Simulation summary

Crystal, Case, Functional, Remark, Result
clean ruthenium (0001) surface, "reaction Cl* + H* → HCl (ligand's removal by adsorbed hydrogen; following HCl → Cl* + H*), 1.01 nm² cell", r²SCAN+rVV10, not checked against measurements, "activation energy Ea 2.17 eV; barrier for the back reaction of the adsorbed products 0.01 eV; Ea,overall incl. desorption (largest energy increase from any state to a later one) 2.62 eV"
Si0.5Ge0.5(100)-(2×1) with its dimer atoms each bearing one H, "etch step (*Ge)(*GeH)(*Si)SiH + H2O(g) → (*Ge)(*Si)SiH(OH) + *GeH2 (H2O breaking the Si-Ge dimer bond), at a site where one Si atom starts bonded to H at 1.49, Si at 2.36, Ge at 2.40, Ge at 2.45 Å, 1.22 nm² cell", rev-vdW-DF2//r²SCAN+rVV10, r2SCAN+rVV10 missed its lab check on barriers; one random arrangement of the alloy, "activation energy Ea, referenced to the adsorbed state 1.02 eV; ETS relative to the separated reactants 0.88 eV; reverse barrier 1.51 eV; highest overall barrier between any state and a later state on the energy profile 1.02 eV"
"Si(110), with one H on each top Si atom", "etch step (*Si)(*SiH)2SiH + HBr(g) → (*SiH)2SiHBr + *SiH (HBr breaking the Si-Si back bond), 1.25 nm² cell", HSE06-D3(BJ)//r²SCAN+rVV10 with a CCSD(T) cluster correction, r2SCAN+rVV10 missed its lab check on barriers, forward barrier from the adsorbed state 2.38 eV; ETS (relative to separated reactants) 2.22 eV; reverse barrier 2.64 eV; overall barrier height (largest energy of any state relative to any preceding state) 2.38 eV
otherwise H-covered Ge(001)-2×1, "reaction GeH3* → GeH* + H2(g) (elimination from an adsorbed fragment; the group's H leaves with one of its own H atoms) at the two atoms of one dimer (Ge-GeH3 and Ge-H), 2.56 nm² cell", ωB97M-V//r²SCAN+rVV10, not checked against measurements; a higher saddle may lie on the way; the surface rearranged as it relaxed, activation energy Ea 1.88 eV; barrier for the back reaction of the adsorbed products 0.58 eV
α-cristobalite SiO2(101) at a single-silanol coverage of 4.9 groups/nm², "etch step (*CH2)(*O)2SiF + HCl(g) → (*CH2)(*O)SiClF + *OH (HCl breaking the Si-O back bond; CH2 in place of one of the site's O neighbours), 1.63 nm² cell", HSE06-D3(BJ)//r²SCAN+rVV10, r2SCAN+rVV10 missed its lab check on barriers, forward barrier from the adsorbed state 1.53 eV; ETS (relative to separated reactants) 1.15 eV; reverse barrier 0.37 eV
bare TiN(100), "reaction Ru(tmm)(CO)3 → Ru(tmm)(CO)2* + CO* (Ru(tmm)(CO)3 = tricarbonyl(trimethylenemethane)ruthenium) at a full inhibitor layer of butyltrihydroxysilane (bound by Si(nBu)(OH)3 → SiC4H11O3* + ½ H2; 5.6 per nm²), 1.78 nm² cell", rev-vdW-DF2//r²SCAN+rVV10, "not checked against measurements; a surface atom is drawn up, over an unknown barrier; from a constrained structure, not a true saddle; its electronic state is in doubt", activation energy Ea referenced to the adsorbed state 10.32 eV
clean Si(001)-(2×1) with a subsurface Sb atom under the reaction site, "reaction SiH2Cl2(g) → SiHCl2* + H* (dissociative adsorption) at the two atoms of one dimer (bare Si and bare Si), 2.36 nm² cell", rev-vdW-DF2//r²SCAN+rVV10, r2SCAN+rVV10 missed its lab check on barriers, "Ea (relative to the adsorbed state) 0.28 eV; TS energy vs. separated reactants -0.02 eV; reverse barrier 1.90 eV; energetic span δE, max(Ej − Ei) with state j after state i 0.28 eV"
"InP(100)-(2×2), ending in P dimers with one H each", "etch step *In + *PH + HF(g) + HF(g) → *In-F + *PH-H + HF(g) (HF splitting its H-F bond over In and PH, with a second HF as the proton's relay), 1.39 nm² cell", HSE06-D3(BJ)//r²SCAN+rVV10, not checked against measurements, "activation energy Ea, referenced to the adsorbed state 0.92 eV; ETS relative to the separated reactants -0.03 eV; Ea,reverse relative to an intermediate 0.85 eV"
β-phase Si3N4 (0001) surface functionalized with OH at 6.0 groups/nm² and NH at 6.0 groups/nm², "etch step (*N)SiF3 + HF(g) + H2O(g) → *NH + H2O(g) + SiF4(g) (HF breaking the last Si-N back bond, with H2O as the proton's relay; once the site has reacted with 2 HF), 1.50 nm² cell", HSE06-D3(BJ)//r²SCAN+rVV10 with a ωB97M-V cluster correction, "r2SCAN+rVV10 missed its lab check on barriers; the surface is metastable, as it has a lower form", forward barrier from the adsorbed state 1.48 eV; ETS (relative to separated reactants) 0.36 eV; transition-state energy relative to the adsorbed products 2.02 eV
OH-terminated amorphous Al2O3 (7.2 OH nm⁻²), "reaction O-H* + Mo(NtBu)2(NMe2)2 → O-Mo(NtBu)2(NMe2)* + HNMe2 (Mo(NtBu)2(NMe2)2 = bis(tert-butylimido)bis(dimethylamido)molybdenum) at a full inhibitor layer of (dimethylamino)trimethylsilane (bound by SiMe3(NMe2) + H* → SiC3H9* + C2H7N; 2.7 per nm²), 1.11 nm² cell", ωB97M-V//r²SCAN+rVV10, not checked against measurements; crowded by its periodic images; one patch of a glass that a learned potential made; the slab has a lower form, activation energy Ea referenced to the adsorbed state 2.89 eV
"amorphous silicon nitride with 20 at.% incorporated H (SiN:H, simulated as Si44N62H26)", "reaction Si-H + H2S → Si-SH + H2 of one molecule with one Si-H bond, at the bond with the lowest transition state found", r²SCAN on r²SCAN+rVV10 geometries, "barely checked against measurements; the glass is a bond-switching model; probably about 0.2 eV too low, to judge by coupled cluster on molecules", Ea (from the molecule's lowest state next to the bond) 1.90 eV
clean (110) surface of tungsten, "reaction MeSO3H → CH3O3S* + H* (by C-H scission; MeSO3H = methanesulfonic acid), 1.13 nm² cell", optB88-vdW//r²SCAN+rVV10, "r2SCAN+rVV10 missed its lab check on barriers; a lower path may exist; a lower, reacted state exists", activation energy Ea referenced to the adsorbed state 0.68 eV
otherwise clean GaAs(001)-c(4×4)α, "reaction AsH3(g) + CH3* → AsH2* + CH4(g) (exchange with a surface group; the molecule's H atom bonds to the surface group's C atom, and the rest of the molecule stays on the surface) at a surface Ga atom, a neighbouring As bears H, the dimer is the middle one of its block, 1.28 nm² cell", rev-vdW-DF2//r²SCAN+rVV10, not checked against measurements, Ea (relative to the adsorbed state) 1.33 eV; TS energy vs. separated reactants 0.90 eV; barrier for the back reaction of the adsorbed products 1.16 eV
"4H-SiC(0001), otherwise H-terminated", "reaction H(g) + CH3* → CH4(g) (abstraction by a radical) at a surface Si atom, a neighbouring Si bears H, 0.98 nm² cell", rev-vdW-DF2//r²SCAN+rVV10, r2SCAN+rVV10 missed its lab check on barriers, Ea (relative to the adsorbed state) 0.70 eV; TS energy vs. separated reactants 0.67 eV; barrier for the back reaction of the adsorbed products 1.81 eV
bare Co(0001), "reaction MoCp2H2 → MoH(C5H5)2* + H* (MoCp2H2 = bis(cyclopentadienyl)dihydridomolybdenum), 0.84 nm² cell", r²SCAN+rVV10, this method missed its lab check on barriers; crowded by its periodic images; the adsorbed molecule has a nearly broken bond, activation energy Ea referenced to the adsorbed state 0.27 eV
OH-terminated amorphous HfO2 (6.7 OH nm⁻²), "reaction GeH4 → GeH3* + H* (with the H going to the surface's O), 1.19 nm² cell", HSE06-D3(BJ)//r²SCAN+rVV10, r2SCAN+rVV10 missed its lab check on barriers; one patch of a glass that a learned potential made; other bonds change too, activation energy Ea referenced to the adsorbed state 0.92 eV; apparent activation energy relative to the separated reactants 0.40 eV